Computed values

With r2SCAN-D4//ωB97X-D3(BJ), we obtain for dissociative electron ionisation of isolated ZrF₄(AsH₃) (products: ZrF₄, AsH₃⁺, 2 e⁻) (remark: not checked against measurements) a 0 K thermochemical threshold energy of 9.99 eV. With PBE0-D3(BJ)//ωB97X-D3(BJ), we obtain for the gas-phase ion-pair formation e⁻ + BMe2(StBu) → BMe(StBu)⁺ + CH3⁻ + e⁻ (remark: not checked against measurements) a 0 K thermochemical threshold energy of 10.18 eV. Calculations on dissociative attachment (e + NH → N + H⁻, gas phase) with r2SCAN-D4//ωB97X-D3(BJ) (remark: not checked against measurements) yield a 0 K thermochemical threshold energy of 2.75 eV. Calculations on the gas-phase dissociative electron attachment e⁻ + nPr → C2H4 + CH3⁻ (parent molecule: propyl radical) with r2SCAN-D4//ωB97X-D3(BJ) (remark: not checked against measurements) yield a 0 K thermochemical threshold energy of 1.20 eV.